DFT results

Compound & Case & Theory & Remark & Result \\
\hline
a single P adatom on Ag(100) & - & RPBE & the same calculation in r2SCAN+rVV10 missed its lab check on barriers & lowest hopping diffusion barrier 0.966 eV \\
glassy Si4O5N2 & reaction Si-N + HBr → Si-Br + H-N of one molecule with one Si-N bond, attack at Si bearing 2 O and 2 N, one 1.73 Å bond chosen as representative, leaving N attached to 3 Si with its other bonds 107° and 129° from it & r²SCAN+rVV10 & not checked against measurements; a learned potential made the glass & energy of the molecular precursor state relative to the gas-phase molecule plus the empty glass -0.43 eV \\